Computed values

the WFe<sub>2</sub> (21-30) surface in P6<sub>3</sub>/mmc, #194 was studied in r²SCAN, where its work function equals 4.28 eV.

The (101) surface of Cu2Mn(AsO4)2 in P-1 was studied in r2SCAN+U, where its surface energy equals 0.50 J/m2.

Within r²SCAN, the Sc<sub>4</sub>V<sub>23</sub>FeGe<sub>24</sub> (110) surface in C2, #5 is found to have a surface energy of 1.82 J/m2.

Ba<sub>2</sub>PtSb<sub>2</sub> in C2/m, #12 was studied in r2SCAN+rVV10, where its density equals 7.12 g/cm³, its energy above competing phases equals 30 meV/atom, its cohesive energy equals 4.34 eV/atom and its states at Fermi level equals 0.38 per eV per atom.

Within r²SCAN, Be<sub>2</sub>Ge<sub>2</sub>AsP<sub>3</sub> in C2, #5 is found to have a density of 3.81 g/cm³, an energy above competing phases of 4 meV/atom and a cohesive energy of 3.86 eV/atom.

CaAg<sub>2</sub>Te<sub>2</sub> in P-3m1, #164 was studied in HSE, where its calculated least direct gap equals 1.83 eV and its calculated band gap with spin-orbit coupling equals 1.55 eV.

kutnahorite (CaMn(CO<sub>3</sub>)<sub>2</sub>) (face: (1 0 0)) was studied in r2SCAN+U, with faces that a learned potential relaxed and DFT didn't, where its formation energy of a 5 nm particle, from slabs that a learned potential relaxed and DFT didn't equals -2.127 eV per atom.

LaZn<sub>2</sub> in Imma, #74 was studied in r²SCAN, where its density equals 6.80 g/cm³, its energy above competing phases equals -48 meV/atom, its cohesive energy equals 2.69 eV/atom and its states at Fermi level equals 0.83 per eV per atom.

Within DD-RSH-CAM with spin-orbit coupling, Rb<sub>2</sub>HfW<sub>3</sub>O<sub>12</sub> in R-3m, #166 is found to have a calculated excess of the least direct gap over the band gap by DD-RSH-CAM of 0.10 eV.

the Co<sub>6</sub>Ge<sub>2</sub>Si (120) surface in Amm2, #38 was studied in r²SCAN, where its work function equals 4.40 eV.

rocksalt gallium monotelluride was studied in r²SCAN, where its energy of the cheapest swap of two unlike atoms equals 1.44 eV.

Hf2Al in I4/mcm was studied in r2SCAN+rVV10, where its magnetic moment equals 0.00 μB/atom.